Calculated properties

crystal; system; functional; valence band maximum below the vacuum level [eV]
BiSb3S6; isolated sheet; DFT (LDA); 5.98